DFT results

Mo (Im-3m), cleavage through a sheet of Be on Mo sites in the (100) plane, 2.52 Be per nm² or 1 per 4 primitive cells of the plane, neutral cell, cut between atomic planes 1.58 Å apart
functional: RPBE on rescaled r²SCAN geometries
remark: not checked against measurements; may be of another magnetic state
W_sep(with Be) − W_sep(pure) per Be atom for rigid cleavage: -1.31 eV
rigid-block cohesive strength estimated at the separation of maximum traction in r2SCAN: 35.7 GPa
relative change in maximum cleavage stress with respect to the pristine crystal, estimated at the separation where the r²SCAN traction peaks: -3.9 %